Simulation summary

rock-salt zirconium(III) nitride (#225), point defect Ru<sub>Zr</sub> by RPBE (remark: not checked against measurements) → relaxation volume -3.7 Å3, biaxial strain coefficient of the formation energy, (001) plane, tensile strain positive 86 meV/%, formation energy change per unit tensile strain under [100] uniaxial stress 35 meV/%
periclase (magnesium monoxide), point defect P<sub>O</sub>, spin-polarized, total moment 0 μB at charge state +5 and 1 μB at charge state +4 by DD-r2SCAN (remark: it has rearranged away from the named sites; one charge is never the lowest (negative U); an unsure charge correction) → trap level E<sub>t</sub> − E<sub>v</sub> (5+/4+) 3.16 eV, trap depth E<sub>c</sub> − E<sub>t</sub> (5+/4+) 5.46 eV
InGaZnO4 (P2/m), Au on Ga's site, Ga and Zn ordered in rows, charge +1, spin 1/2, about Cs symmetry, nucleus: Ga with 5 O at 1.89 to 2.10 Å, 2.1 Å from the atom with the most spin by PBEsol on HSE06 geometries (remark: the isotropic part lacks core polarization) → isotropic hyperfine parameter a(⁶⁹Ga) -38.9 MHz, dipolar hyperfine coupling T(⁶⁹Ga) (A∥ = A<sub>iso</sub> + 2T) -0.42 MHz
Lu + Bi system (two neutral atoms in free space), lowest electronic state obtained, classical binary collision, repulsive part of the potential only, energy in the centre-of-mass frame by scalar-relativistic LDA (remark: not checked against measurements) → transport cross section at 100 eV 5.93 Å², transport cross section at 300 eV 3.86 Å², transport cross section at 1000 eV 2.26 Å², transport cross section at 3000 eV 1.32 Å²
indium zinc oxide (amorphous, 1 In per 3 Zn), O atom (bonded to 2 In and 2 Zn; 2.99 Å from the defect) at an O vacancy (charge +2; the missing O was bonded to 3 In and 1 Zn; nearest metals Zn at 1.7 Å, In at 2.6 Å, In at 2.7 Å, In at 2.8 Å and Zn at 3.2 Å) by r2SCAN meta-GGA (remark: not checked against measurements; a learned potential made the glass; includes a lasting rearrangement of the glass; without the cell's charged background, about 0.2 eV higher per unit of positive charge; with the core hole its sign may differ) → initial-state ΔBE(O 1s) vs. the O mean in the defect-free film 0.17 eV, initial-state O 1s core-level binding energy shift relative to the same atom in the defect-free structure 0.24 eV
gas-phase dissociation SiHMe3⁺ → SiMe3⁺ + H by ωB97M-V//ωB97X-D3(BJ) (remark: not checked against measurements) → dissociation energy at 0 K 0.48 eV
gaseous MoF5(NHtBu), name: (tert-butylamido)pentafluoromolybdenum by binary-encounter-Bethe (BEB) theory on Hartree-Fock orbitals with an ωB97M-V threshold (remark: not checked against measurements; Hartree-Fock's electronic state may differ from DFT's) → total cross section for ionization by electron impact at 100 eV 18.9 Å², total cross section for ionization by electron impact at 200 eV 16.6 Å², total cross section for ionization by electron impact at 500 eV 10.6 Å², total cross section for ionization by electron impact at 1000 eV 6.62 Å²
zirconium trialuminide (#139), point defect Zr<sub>Al</sub>, Wyckoff position 4e (Al), D0_23 phase by RPBE + dilute-defect thermodynamics (remark: not checked against measurements) → effective defect formation energy in the stoichiometric compound at low temperature 1.42 eV
clean Ru(0001), ordered monolayer of the alcohol C12H26O (R-OH → RO* + ½ H2, R = dodecyl), areal density 3.97 nm⁻², 1-molecule supercell by r2SCAN+rVV10 on rev-vdW-DF2 geometries (remark: this kind of calculation missed its lab check; such changes were mostly too negative) → work function shift relative to the uncoated surface -2.02 eV
α-cristobalite SiO<sub>2</sub>(101) (4.9 single silanols/nm²), ordered monolayer of the aminosilane C15H35NOSi (O-H* + R-SiMe2(NMe2) → O-SiMe2R* + HNMe2, R = 11-hydroxyundecyl), areal density 2.45 nm⁻², 2-molecule supercell by r2SCAN+rVV10 on rev-vdW-DF2 geometries (remark: not checked against measurements) → energy change per molecule on reaction of the gas with the uncoated surface (negative if energy is released) -1.59 eV
borophosphosilicate glass (BPSG) with 3 B and 2 P atoms per 14 Si atoms (Si<sub>28</sub>B<sub>6</sub>P<sub>4</sub>O<sub>75</sub> cell), reaction B-O + H2O → B-OH + H-O of one molecule with one B-O bond, at one 1.36 Å bond picked for a low product, with the attacked B bonded to 3 O, and the leaving O to 1 B and 1 Si at an angle of 149° to the bond, at the transition state by r2SCAN+rVV10 (remark: the glass is a bond-switching model) → partial charge of the attacked boron from Bader analysis 2.44 e, Bader charge on the leaving O atom -1.53 e, Bader charge of the oxygen from the molecule -1.33 e, AIM charge on the hydrogen atom being transferred 0.64 e
amorphous mixed oxide of indium, gallium and zinc in the atomic proportions 1:1:2, O atom (bonded to 1 In and 2 Ga at 1.82 to 2.15 Å), no defects, quench #6 by HSE06 on r2SCAN geometries (remark: such values missed their lab check; a learned potential made the glass) → ¹⁷O QCC (C_Q) 4.25 MHz